Relaxed structures from a DFT study of interstitial N at the threading screw (c-type) dislocation in AlN (P63mc)

They can include metastable forms and reference structures, such as a clean host or a free molecule. Learned potentials proposed many of the starting structures, and made any amorphous part.

The defect in the dipole's cell (Al336N337, charge +1), relaxed in r2SCAN:
673
Lattice="17.0646 -18.8737 2.4891 20.2065 18.8737 -2.4891 0 0 9.9566" pbc="T T T"
N 26.65 11.678 -1.426
N 17.374 11.689 -1.288
N 20.466 11.693 -1.186
N 23.56 11.691 -1.234
N 15.827 14.363 -1.222
Al 14.229 9.906 -0.994
N 18.917 14.404 -1.049
N 22.017 14.401 -1.026
Al 26.673 9.877 -0.893
Al 15.799 7.232 -0.815
Al 25.112 7.189 -0.784
Al 15.795 12.556 -0.763
N 20.46 17.103 -0.754
Al 18.899 7.192 -0.65
Al 17.353 9.89 -0.742
Al 23.566 9.885 -0.699
Al 25.128 12.576 -0.675
Al 17.342 4.509 -0.566
Al 23.559 4.491 -0.572
Al 22.007 7.188 -0.641
Al 20.459 9.885 -0.646
Al 18.91 12.58 -0.585
Al 22.019 12.581 -0.559
Al 20.447 4.497 -0.492
Al 17.354 15.257 -0.426
Al 20.468 15.271 -0.349
N 34.366 1.799 -0.222
N 4.917 4.516 -0.1
Al 1.812 0.885 0.112
Al 4.907 0.888 0.101
N 7.983 4.633 0.102
Al 14.11 -0.923 0.187
Al 26.499 -0.92 0.245
Al 35.973 0.877 0.173
N 31.17 1.783 0.175
N 9.337 2.091 0.178
N 32.837 4.489 0.204
N 27.966 -2.013 0.325
Al 32.847 0.834 0.338
Al 7.948 0.937 0.255
N 9.601 7.236 0.411
Al 15.762 -3.584 0.479
Al 25.06 -3.595 0.516
Al 6.461 3.607 0.487
N 11.16 4.526 0.592
N 29.729 4.51 0.62
N 11.16 9.938 0.567
Al 11.065 1.51 0.673
N 29.762 -4.486 0.762
Al 12.665 -3.532 0.814
Al 29.669 -1.34 0.769
Al 7.984 6.368 0.814
N 12.71 7.232 0.772
N 28.188 7.189 0.839
Al 26.605 -6.313 0.909
N 28.104 1.915 0.948
Al 31.336 3.598 0.915
Al 9.452 3.788 0.887
N 14.257 9.935 0.909
Al 28.075 -3.728 0.994
N 12.873 1.975 1.033
N 26.637 9.874 1.008
N 7.986 -4.488 1.053
N 26.596 4.528 1.054
N 14.28 4.569 1.097
N 15.815 7.229 1.086
N 25.077 7.196 1.116
N 15.811 12.626 1.13
Al 11.134 -6.292 1.168
N 9.573 -1.733 1.224
Al 11.119 6.325 1.175
Al 29.782 6.294 1.239
N 18.9 7.188 1.25
N 17.363 9.911 1.156
N 23.544 9.896 1.202
N 25.098 12.595 1.227
Al 9.575 -8.999 1.3
Al 29.736 -6.276 1.329
N 31.381 -1.877 1.255
Al 29.724 1.252 1.275
N 17.342 4.481 1.335
N 23.531 4.479 1.33
N 21.992 7.185 1.26
Al 12.672 9.024 1.339
N 20.454 9.896 1.254
N 18.914 12.611 1.313
N 22.006 12.602 1.341
N 4.911 -4.477 1.353
N 20.438 4.474 1.41
Al 28.225 8.979 1.441
Al 8.023 -6.303 1.543
Al 9.572 -3.617 1.507
N 6.439 -1.773 1.534
N 25.068 1.785 1.489
Al 28.186 3.686 1.457
Al 14.221 11.722 1.522
N 17.365 15.318 1.465
N 20.461 15.304 1.549
N 15.765 1.754 1.568
N 18.874 1.771 1.647
N 21.981 1.77 1.637
Al 12.703 3.694 1.558
Al 26.653 6.317 1.594
Al 14.234 6.359 1.582
Al 15.785 9.022 1.641
Al 31.307 -3.632 1.736
N 3.36 -1.77 1.687
N 34.397 -1.768 1.726
Al 25.106 8.985 1.699
Al 26.66 11.648 1.657
Al 17.331 6.304 1.811
Al 23.55 6.294 1.825
Al 18.896 8.991 1.808
Al 22.004 8.987 1.827
Al 17.347 11.695 1.786
Al 23.564 11.681 1.845
Al 15.776 14.405 1.826
Al 6.479 -3.609 1.919
Al 15.768 3.613 1.907
Al 25.096 3.617 1.886
Al 20.443 6.292 1.896
Al 20.457 11.684 1.891
N 17.291 -0.93 1.973
N 20.405 -0.924 1.952
N 23.486 -0.93 1.961
N 1.8 0.924 2.013
N 4.906 0.934 2.007
Al 18.904 14.38 2.033
Al 3.371 -3.602 2.092
N 14.087 -0.974 2.107
N 26.453 -0.894 2.083
N 7.952 0.949 2.12
Al 26.589 0.934 2.112
N 35.951 0.921 2.068
Al 18.878 3.603 2.056
Al 21.989 3.6 2.05
Al 22.017 14.376 2.052
N 18.862 -3.615 2.242
Al 7.889 -0.879 2.228
Al 10.67 -0.703 2.208
Al 14.132 0.95 2.178
N 32.802 0.89 2.227
N 18.868 -14.378 2.343
N 21.976 -3.613 2.259
Al 4.905 -0.908 2.348
N 29.269 -0.303 2.28
Al 17.309 0.911 2.319
Al 20.422 0.91 2.337
Al 23.528 0.911 2.296
Al 20.461 17.07 2.316
N 15.743 -14.389 2.44
N 20.424 -6.297 2.43
N 15.746 -3.621 2.375
N 25.085 -3.604 2.416
Al 32.764 -1 2.391
Al 1.812 -0.91 2.403
Al 35.965 -0.918 2.429
N 10.98 1.014 2.44
N 6.477 3.631 2.393
N 17.311 -11.698 2.517
N 20.425 -11.677 2.488
N 18.869 -8.995 2.516
N 17.312 -6.307 2.481
N 23.544 -6.292 2.534
N 23.526 -11.628 2.611
N 15.76 -9.015 2.625
N 21.98 -8.971 2.554
Al 18.853 -1.783 2.643
Al 21.948 -1.781 2.649
N 14.195 -11.697 2.688
N 25.108 -8.96 2.745
N 14.206 -6.347 2.679
N 12.635 -3.684 2.72
Al 15.732 -1.77 2.712
Al 3.358 1.785 2.69
N 9.556 3.713 2.746
N 8.029 6.346 2.714
N 26.663 -6.254 2.812
N 28.186 -3.52 2.847
Al 24.998 -1.768 2.756
Al 34.401 1.739 2.834
Al 6.44 1.794 2.782
N 31.278 3.554 2.811
Al 17.324 -15.299 2.894
Al 20.428 -15.291 2.867
N 12.644 -9.003 2.874
Al 20.417 -4.48 2.897
Al 28.052 -1.623 2.921
Al 18.878 -12.598 3.039
N 11.088 -11.689 2.979
Al 17.319 -4.485 2.952
Al 23.52 -4.476 2.987
Al 9.496 1.866 3.05
Al 4.911 4.494 2.975
Al 14.219 -15.311 3.061
Al 15.774 -12.607 3.138
Al 21.975 -12.577 3.085
Al 17.33 -9.906 3.141
Al 20.427 -9.885 3.108
Al 18.875 -7.188 3.062
Al 21.973 -7.171 3.094
N 11.086 -6.31 3.069
N 29.668 0.934 3.123
N 11.16 6.301 3.076
N 29.744 6.268 3.139
Al 23.521 -9.85 3.227
N 9.538 -8.998 3.199
Al 15.785 -7.216 3.183
N 29.781 -6.198 3.234
Al 14.238 -4.545 3.164
Al 7.98 4.54 3.232
N 12.71 9.002 3.239
Al 14.227 -9.906 3.318
Al 25.081 -7.16 3.285
Al 26.618 -4.439 3.292
Al 12.722 -1.962 3.308
Al 31.387 1.747 3.283
Al 32.875 4.462 3.274
N 28.197 8.97 3.342
Al 12.675 -12.599 3.377
N 7.962 -6.333 3.444
N 9.429 -3.724 3.377
N 28.149 3.623 3.353
N 14.263 11.712 3.42
Al 26.639 -9.848 3.487
Al 12.68 -7.211 3.465
N 12.67 3.538 3.456
N 14.247 6.29 3.476
N 26.63 6.289 3.495
Al 9.568 7.217 3.48
N 15.806 8.996 3.54
Al 11.126 -9.902 3.606
Al 28.192 -7.14 3.617
N 25.092 8.978 3.599
Al 11.128 9.922 3.643
N 26.643 11.661 3.558
Al 11.103 -4.521 3.658
N 31.326 -3.433 3.656
Al 11.076 4.516 3.689
Al 29.776 4.483 3.705
N 17.346 6.278 3.711
N 23.541 6.27 3.727
N 18.912 8.977 3.707
N 22.004 8.98 3.728
N 17.383 11.678 3.681
N 23.56 11.692 3.745
N 15.878 14.366 3.712
Al 9.571 -7.215 3.825
Al 29.716 -4.399 3.839
N 6.436 -3.575 3.829
N 10.966 -1.366 3.798
N 15.783 3.57 3.799
N 25.08 3.569 3.791
N 20.447 6.272 3.796
N 20.469 11.689 3.792
N 21.986 3.57 3.95
Al 12.663 7.212 3.86
Al 28.224 7.183 3.916
N 18.937 14.395 3.933
N 3.349 -3.571 3.992
N 26.592 0.875 3.983
Al 28.096 1.903 4.046
N 18.884 3.575 3.954
Al 14.225 9.907 3.986
N 22.028 14.4 3.952
N 7.91 -0.863 4.075
N 14.124 0.87 4.093
Al 14.198 4.499 4.15
Al 26.669 9.866 4.091
Al 7.975 -4.597 4.169
Al 9.292 -2.055 4.203
N 4.888 -0.873 4.247
N 17.306 0.878 4.212
N 20.427 0.88 4.236
N 23.534 0.875 4.197
Al 26.644 4.527 4.155
Al 15.776 7.202 4.162
Al 25.104 7.194 4.199
Al 17.35 9.879 4.231
Al 15.817 12.557 4.193
N 20.506 17.105 4.217
N 1.802 -0.876 4.3
N 32.789 -0.858 4.31
N 35.963 -0.87 4.318
Al 12.46 1.774 4.252
Al 18.889 7.186 4.326
Al 22.001 7.187 4.338
Al 20.456 9.882 4.331
Al 23.563 9.886 4.28
Al 25.129 12.577 4.303
Al 4.912 -4.504 4.431
Al 17.313 4.498 4.41
Al 23.548 4.495 4.41
Al 18.915 12.573 4.392
Al 22.021 12.58 4.42
N 18.888 -1.813 4.542
Al 20.436 4.494 4.487
Al 17.387 15.267 4.539
N 15.802 -1.827 4.608
N 22.002 -1.809 4.551
N 3.375 1.811 4.591
Al 15.706 1.807 4.588
Al 25.102 1.809 4.587
Al 20.485 15.272 4.624
Al 6.442 -1.806 4.672
N 25.137 -1.803 4.658
N 6.519 1.817 4.683
Al 18.861 1.808 4.716
Al 21.985 1.805 4.713
N 34.377 1.795 4.74
N 17.31 -15.27 4.794
N 20.429 -15.259 4.768
N 20.44 -4.499 4.798
Al 3.359 -1.806 4.771
Al 31.243 -1.773 4.79
Al 34.397 -1.797 4.76
N 28.345 -1.697 4.841
N 18.876 -12.582 4.939
N 17.327 -4.515 4.852
N 23.57 -4.49 4.89
N 9.7 1.87 4.907
N 4.937 4.505 4.878
N 14.187 -15.293 4.957
N 15.755 -12.596 5.038
N 21.99 -12.561 4.987
N 17.325 -9.909 5.042
N 20.437 -9.881 5.009
N 18.882 -7.2 4.963
N 21.999 -7.179 4.995
Al 17.343 -0.883 5.045
Al 20.435 -0.883 5.031
N 23.552 -9.854 5.127
N 15.783 -7.245 5.083
N 14.265 -4.625 5.06
N 12.914 -2.081 5.141
Al 23.543 -0.873 5.057
Al 26.674 -0.864 5.136
Al 1.818 0.886 5.09
Al 4.939 0.886 5.09
N 31.269 1.842 5.142
N 8.058 4.53 5.123
Al 17.314 -17.098 5.208
N 14.203 -9.911 5.219
N 25.128 -7.164 5.183
N 26.723 -4.444 5.188
Al 14.305 -0.927 5.214
Al 8.132 0.931 5.185
Al 35.973 0.878 5.152
N 32.832 4.493 5.175
N 12.64 -12.605 5.275
Al 18.882 -3.581 5.321
Al 21.986 -3.578 5.335
Al 32.867 0.882 5.348
Al 18.875 -14.397 5.421
N 26.676 -9.858 5.386
N 12.649 -7.223 5.368
Al 15.788 -3.6 5.441
N 29.569 -0.934 5.412
N 9.612 7.215 5.378
Al 15.766 -14.412 5.515
N 11.093 -9.912 5.507
N 28.247 -7.153 5.514
Al 20.43 -6.278 5.509
Al 25.093 -3.569 5.508
Al 6.481 3.589 5.481
N 11.158 9.909 5.542
Al 17.327 -11.708 5.594
Al 20.426 -11.686 5.566
Al 18.879 -8.991 5.593
Al 21.976 -8.969 5.634
Al 17.334 -6.295 5.555
Al 23.536 -6.269 5.616
N 11.091 -4.515 5.556
Al 11.189 -1.496 5.647
N 11.18 4.518 5.582
N 29.727 4.492 5.603
Al 23.517 -11.654 5.697
Al 15.788 -9.021 5.705
N 9.542 -7.215 5.726
N 29.831 -4.407 5.746
Al 14.224 -11.71 5.765
Al 25.087 -8.961 5.82
Al 14.265 -6.359 5.773
Al 12.799 -3.778 5.848
Al 29.698 1.044 5.83
Al 9.582 3.542 5.807
Al 8.021 6.308 5.784
N 12.706 7.211 5.757
N 28.19 7.19 5.815
Al 26.649 -6.251 5.879
Al 28.206 -3.469 5.923
N 28.075 1.87 5.9
Al 31.339 3.597 5.918
N 14.261 9.902 5.885
Al 12.678 -9.012 5.953
N 9.382 -1.964 6.015
N 14.267 4.498 6.033
N 26.649 9.891 5.99
Al 11.124 -11.702 6.061
Al 11.132 -6.313 6.134
N 7.974 -4.557 6.073
N 26.622 4.507 6.051
N 15.81 7.2 6.058
N 25.088 7.192 6.098
N 17.376 9.875 6.131
N 15.859 12.536 6.093
N 12.684 1.746 6.194
Al 11.115 6.3 6.164
Al 29.777 6.284 6.215
N 18.906 7.177 6.227
N 22.001 7.179 6.24
N 20.462 9.889 6.232
N 23.552 9.896 6.18
N 25.112 12.604 6.203
Al 9.577 -9.006 6.278
Al 29.743 -6.234 6.304
N 4.914 -4.473 6.331
N 17.344 4.481 6.313
N 23.549 4.462 6.311
Al 12.673 9.003 6.317
N 18.927 12.592 6.294
N 22.017 12.6 6.32
N 20.448 4.469 6.388
Al 28.23 8.982 6.42
N 17.389 15.292 6.448
Al 8.018 -6.347 6.546
Al 9.551 -3.683 6.533
N 25.115 1.728 6.494
N 15.814 1.78 6.492
Al 12.68 3.628 6.487
Al 28.209 3.62 6.454
Al 14.229 6.31 6.535
Al 14.237 11.684 6.488
N 20.482 15.301 6.524
N 6.491 -1.745 6.568
N 18.894 1.771 6.618
N 22.002 1.761 6.615
Al 26.664 6.305 6.576
Al 15.788 8.996 6.613
Al 26.684 11.679 6.635
N 3.387 -1.766 6.672
N 31.654 -1.82 6.655
N 34.54 -1.765 6.656
Al 25.118 8.989 6.677
Al 31.407 -3.667 6.764
Al 17.335 6.299 6.789
Al 23.561 6.285 6.803
Al 18.907 8.976 6.787
Al 22.014 8.983 6.805
Al 17.374 11.647 6.766
Al 23.578 11.684 6.822
Al 15.868 14.261 6.835
Al 6.487 -3.605 6.898
N 20.445 -0.927 6.931
Al 15.775 3.615 6.885
Al 25.118 3.588 6.865
Al 20.45 6.287 6.874
Al 20.472 11.676 6.869
N 26.78 -1.034 7.049
N 17.342 -0.93 6.95
N 23.57 -0.94 6.951
N 1.823 0.927 6.992
N 4.949 0.936 6.985
Al 18.886 3.602 7.03
Al 21.999 3.593 7.029
Al 18.933 14.365 7.006
Al 22.036 14.374 7.029
N 17.308 -17.069 7.109
Al 3.381 -3.599 7.073
N 14.301 -0.937 7.078
Al 26.671 0.87 7.11
N 35.975 0.93 7.057
N 8.157 0.984 7.105
N 18.88 -3.616 7.222
N 21.994 -3.618 7.233
Al 8.125 -0.942 7.172
Al 11.57 0.728 7.175
Al 14.358 0.89 7.189
N 32.874 0.95 7.227
N 18.874 -14.381 7.322
N 15.771 -3.625 7.347
Al 4.949 -0.905 7.33
Al 30.232 -0.83 7.263
Al 17.348 0.912 7.292
Al 20.441 0.908 7.315
Al 23.55 0.902 7.285
Al 20.502 17.061 7.305
N 15.745 -14.389 7.416
N 20.431 -6.301 7.409
N 25.111 -3.63 7.396
N 11.278 -0.99 7.405
Al 1.846 -0.907 7.382
Al 33.093 -0.895 7.412
Al 36.049 -0.911 7.411
N 6.497 3.627 7.377
N 17.313 -11.699 7.495
N 20.433 -11.684 7.467
N 18.873 -8.998 7.494
N 21.987 -8.984 7.533
N 17.32 -6.312 7.457
N 23.548 -6.298 7.514
N 23.547 -11.664 7.593
N 15.762 -9.015 7.606
Al 18.886 -1.785 7.625
Al 21.989 -1.787 7.625
N 14.195 -11.695 7.665
N 25.107 -8.982 7.718
N 14.221 -6.336 7.673
N 12.694 -3.701 7.706
Al 15.808 -1.788 7.734
Al 25.12 -1.784 7.702
N 29.802 0.952 7.683
Al 3.384 1.787 7.664
Al 6.512 1.776 7.717
N 9.611 3.695 7.713
N 8.04 6.352 7.676
Al 20.438 -15.293 7.844
N 26.664 -6.308 7.769
N 28.229 -3.638 7.826
Al 34.439 1.787 7.835
N 31.312 3.608 7.815
Al 17.326 -15.299 7.871
N 12.644 -9 7.852
Al 17.333 -4.492 7.927
Al 20.429 -4.482 7.876
Al 14.219 -15.304 8.031
Al 18.881 -12.6 8.017
N 11.085 -11.689 7.96
Al 18.88 -7.192 8.041
N 11.091 -6.287 8.035
Al 23.529 -4.48 7.971
Al 12.756 -1.853 8.008
Al 4.922 4.486 7.956
Al 15.775 -12.605 8.115
Al 21.983 -12.588 8.066
Al 17.332 -9.907 8.121
Al 20.429 -9.89 8.086
Al 21.977 -7.18 8.073
N 11.163 6.319 8.066
N 29.741 6.272 8.114
Al 23.528 -9.876 8.203
N 9.541 -8.985 8.179
Al 15.793 -7.215 8.17
N 29.781 -6.276 8.204
Al 14.268 -4.53 8.191
Al 26.62 -4.514 8.24
Al 31.318 1.789 8.187
Al 8.007 4.551 8.162
N 12.711 9.008 8.217
Al 14.227 -9.904 8.297
Al 25.078 -7.185 8.256
Al 9.522 1.971 8.3
N 28.184 3.556 8.348
Al 32.897 4.485 8.259
N 28.198 8.972 8.32
Al 12.675 -12.598 8.355
Al 12.682 -7.204 8.439
N 8.003 -6.277 8.441
N 9.583 -3.524 8.431
Al 28.176 -1.935 8.429
N 12.82 3.736 8.357
N 14.287 6.343 8.437
N 14.261 11.701 8.393
Al 26.636 -9.872 8.462
N 26.641 6.274 8.474
Al 9.568 7.216 8.464
N 15.817 9.012 8.516
Al 11.126 -9.899 8.587
Al 28.186 -7.178 8.595
N 31.45 -3.777 8.612
Al 11.146 4.529 8.648
N 25.098 8.978 8.575
Al 11.122 9.908 8.622
Al 11.176 -4.503 8.655
Al 29.784 4.488 8.675
N 17.358 6.287 8.692
N 23.548 6.267 8.703
N 18.914 8.982 8.688
N 22.007 8.98 8.706
Al 9.588 -7.199 8.816
Al 29.763 -4.513 8.827
N 6.469 -3.561 8.789
N 11.28 1.379 8.776
N 15.813 3.583 8.795
N 25.091 3.552 8.76
N 20.454 6.274 8.774
Al 12.679 7.224 8.827
N 29.925 -1.394 8.907
N 18.901 3.576 8.93
N 21.995 3.568 8.927
Al 28.225 7.184 8.895
N 3.372 -3.571 8.972
N 26.651 0.813 8.996
N 14.336 0.872 9.037
Al 28.267 1.793 9.004
Al 8.058 -4.489 9.127
N 8.134 -0.861 9.087
Al 26.664 4.497 9.115
Al 14.277 4.605 9.148
Al 9.804 -1.762 9.241
N 4.95 -0.872 9.223
N 17.358 0.878 9.192
N 20.443 0.878 9.214
N 23.544 0.869 9.178
Al 12.957 2.064 9.176
Al 31.587 -2.061 9.344
N 1.835 -0.878 9.281
N 32.997 -0.871 9.264
N 36.018 -0.882 9.312
Al 4.945 -4.494 9.406
N 18.854 -1.813 9.525
N 21.961 -1.818 9.52
Al 6.553 -1.8 9.586
N 15.72 -1.812 9.636
N 25.046 -1.842 9.589
N 3.357 1.815 9.564
N 6.446 1.834 9.613
Al 15.809 1.813 9.628
Al 25.129 1.801 9.55
N 20.44 -15.258 9.744
Al 3.402 -1.806 9.743
Al 18.892 1.81 9.703
Al 21.997 1.806 9.694
N 17.321 -15.263 9.771
N 17.3 -4.506 9.83
N 20.42 -4.501 9.776
Al 34.489 -1.829 9.79
N 14.208 -15.263 9.931
N 18.877 -12.578 9.917
N 18.869 -7.196 9.942
N 23.535 -4.506 9.87
N 12.541 -1.862 9.865
N 15.76 -12.584 10.016
N 21.993 -12.568 9.967
N 17.318 -9.896 10.021
N 20.431 -9.883 9.987
N 21.984 -7.186 9.972
Al 17.301 -0.88 10.034
Al 20.41 -0.885 10.008
Al 23.495 -0.888 10.018
N 23.542 -9.866 10.102
N 15.759 -7.212 10.067
N 26.621 -4.578 10.135
N 14.185 -4.524 10.082
Al 17.337 -17.088 10.186
N 14.201 -9.899 10.197
N 25.096 -7.204 10.157
N 12.649 -12.588 10.254
N 12.635 -7.21 10.337
Al 18.863 -3.581 10.299
Al 21.965 -3.581 10.314
Al 18.884 -14.394 10.399
N 26.669 -9.866 10.365
Al 15.781 -14.396 10.494
Al 20.428 -11.687 10.544
N 11.091 -9.904 10.485
N 28.224 -7.181 10.5
Al 17.322 -6.286 10.537
Al 20.42 -6.278 10.487
N 11.069 -4.51 10.549
Al 17.329 -11.698 10.573
Al 18.875 -8.988 10.572
Al 21.971 -8.973 10.61
Al 23.521 -6.281 10.59
Al 14.229 -11.696 10.743
Al 23.52 -11.661 10.667
Al 15.779 -9.001 10.683
N 9.544 -7.203 10.712
Al 14.225 -6.303 10.744
Al 25.074 -8.98 10.799
Al 12.675 -8.998 10.929
Al 11.125 -11.697 11.035
N 17.305 -17.066 12.087
